Computed values

crystal  system  functional  remark  result
Si–C bond cleavage by aqueous HF$_2$⁻ in the low-k organosilicate cluster model Si(OH)F$_2$-CH$_3$  3 extra explicit H2O, [etchant] = 1 M, associative alternative to the lowest pathway found  ωB97M-V/SMD//B3LYP-D4  this method missed its lab check  Δ‡G at 25 °C (greatest increase from the reactants or any preceding local minimum) 137.7 kJ mol⁻¹
wet chemical oxidation of the Ge-Si bond in SiGe (cluster model Ge(SiH$_3$)(OH)$_2$-SiH$_3$) by HO$_2$⁻ in water  3 further explicit waters, etchant at 1 mol/L, a second alternative to the lowest path found, multistep oxidation  ωB97M-V/SMD//B3LYP-D4  this method missed its lab check; rough, as a constrained structure stands in for a saddle; ωB97M-V's barriers for Ge and SiGe are far above those from measured etch rates  Δ‡G at 25 °C (greatest increase from the reactants or any preceding local minimum) 25.9 kJ mol⁻¹
the aqueous cleavage of the Si-Si bond of Si(BH3⁻)(SiH3)(OH)-SiH3 (a cluster model of silicon with boron) by OH⁻  3 further explicit waters, etchant at 1 mol/L, an alternative to the lowest path found, direct path with no adduct  DLPNO-CCSD(T)/CBS//B3LYP-D4 plus ωB97M-V/SMD solvation  this method missed its lab check; continuum solvation is poor at so high a charge  Δ‡G at 25 °C (greatest increase from the reactants or any preceding local minimum) 84.2 kJ mol⁻¹
Si–N bond cleavage by aqueous OH⁻ in the silicon nitride cluster model Si(NHSiH$_3$)$_2$F-NHSiH$_3$  3 additional explicit water molecules, 1 M etchant, associative mechanism  ωB97M-V/C-PCM//B3LYP-D4  this method missed its lab check; ωB97M-V's Si-N barriers are far below those from measured etch rates  Δ‡G at 25 °C (greatest increase from the reactants or any preceding local minimum) 48.0 kJ mol⁻¹; log10 of the Eyring rate constant per bond (s⁻¹) at 25 °C and 1 M etchant 4.4
the aqueous oxidation of the Si-Si bond of SiH2(OH)-SiH2OH (a cluster model of silicon) by H2O2  3 further explicit waters, etchant at 1 mol/L, multistep oxidation  ωB97M-V/C-PCM//B3LYP-D4  this method missed its lab check  Δ‡G at 25 °C (greatest increase from the reactants or any preceding local minimum) 87.9 kJ mol⁻¹; log10 of the Eyring rate constant per bond (s⁻¹) at 25 °C and 1 M etchant -2.6
the aqueous cleavage of the Zr-O bond of Zr(OH)3-OZr(OH)3 (a cluster model of ZrO2) by H2O2 (keeping its O-O bond)  3 further explicit waters, etchant at 1 mol/L, a path on which the metal first binds the new group  ωB97M-V/SMD//B3LYP-D4  this method missed its lab check; the metal has fewer neighbors than in many solids, so may react far more easily than its film; the metal may hold too few waters; ωB97M-V's barriers on metals are below measured ones; forms with a further bridge, which can be much lower, were left out  Δ‡G at 25 °C (greatest increase from the reactants or any preceding local minimum) 57.7 kJ mol⁻¹; log10 of the Eyring rate constant per bond (s⁻¹) at 25 °C and 1 M etchant 2.7
Hf–O bond-breaking reaction with two HF in aqueous etching of HfO$_2$, modeled by the Hf(OH)$_3$-OHf(OH)$_3$ cluster  1 M pre-complexed etchant, +3 explicit H2O, new metal-ligand bond forms first  ωB97M-V/SMD//B3LYP-D4  this method missed its lab check; the metal has fewer neighbors than in many solids, so may react far more easily than its film; the metal may hold too few waters; ωB97M-V's barriers on metals are below measured ones; forms with a further bridge, which can be much lower, were left out  Δ‡G at 25 °C (greatest increase from the reactants or any preceding local minimum) 61.1 kJ mol⁻¹; log10 of the Eyring rate constant per bond (s⁻¹) at 25 °C and 1 M preassociated etchant 2.1
Si-C cleavage by F⁻(aq) in Si(OH)$_3$-CH$_2$SiH$_3$ (cluster model for SiC or SiCO)  3 additional explicit water molecules, 1 M etchant, associative mechanism  r2SCAN-D4/SMD//B3LYP-D4  this method missed its lab check  Δ‡G at 25 °C (greatest increase from the reactants or any preceding local minimum) 125.7 kJ mol⁻¹; log10 of the Eyring rate constant per bond (s⁻¹) at 25 °C and 1 M etchant -9.2